Calculated properties

With r2SCAN, we obtain for half-Heusler YPdSb [F-43m] a ΔE (ZrBeSi-type phase − this phase) of 112 meV per atom.